Task: estimate the MACE-MPA-0 (machine-learned potential) result for Ti2Pt2Pd2InAl (P-4m2) (remark: doubtful: it relaxed to a cell whose proportions differ from the given one's by over 8%).
Answer: softest optical mode frequency at q = 0 (negative if unstable) 60.60 cm-1

Task: estimate the r2SCAN+D3(BJ)-ATM result for BaCu2TiS3Se (P1).
Answer: softest optical mode frequency at q = 0 (negative if unstable) 45.47 cm-1

Q: What does MACE-MPA-0 (machine-learned potential) give for Ba2Er2O5 (C2/m)?
A: The softest optical mode frequency at q = 0 (negative if unstable) is 77.31 cm-1.

Q: What does LDA give for PTe (I4/mmm)?
A: The softest optical mode frequency at q = 0 (negative if unstable) is 91.32 cm-1.

Q: What does HSE06 give for TiTaMo6 (Amm2)?
A: The softest optical mode frequency at q = 0 (negative if unstable) is 162.3 cm-1.

Task: estimate the HSE06 result for Cd3HgS2Se2 (R3m) (sheared by +1.12% between the [0001] and [11-20] axes).
Answer: softest optical mode frequency at q = 0 (negative if unstable) 24.26 cm-1

Task: estimate the r2SCAN result for AgTlSe2O8 (C2/m).
Answer: softest optical mode frequency at q = 0 (negative if unstable) 36.77 cm-1

Q: What does MACE-MPA-0 (machine-learned potential) give for Nb3Co4Cu (I4/mmm) (at the lattice parameters of Nb3Ru4Cu)?
A: The softest optical mode frequency at q = 0 (negative if unstable) is -47.64 cm-1.

Q: What does r2SCAN give for TaWCo4 (Cmmm) (on the lattice of TaWMo4) (remark: doubtful)?
A: The softest optical mode frequency at q = 0 (negative if unstable) is 81.30 cm-1.

Q: What does PBEsol give for Cs2Te (Fm-3m)?
A: The softest optical mode frequency at q = 0 (negative if unstable) is 52.80 cm-1.

Q: What does PBEsol give for Al6Si5 (R-3c)?
A: The softest optical mode frequency at q = 0 (negative if unstable) is 59.62 cm-1.

Task: estimate the PBEsol result for Cd3Zn3S2Se4 (P3m1) (+1.6% uniaxial strain parallel to [1-100]).
Answer: softest optical mode frequency at q = 0 (negative if unstable) 24.46 cm-1